We ran HSE06 hybrid DFT on KLaO2 in Fd-3m and found that its calculated direct band gap is 4.75 eV.